First-principles data

Crystal; Symmetry; Functional; Static dielectric constant ε0
AlTaO4; I4_1md; r2SCAN; 29.5
koechlinite (Bi2MoO6); -; r2SCAN; 40.2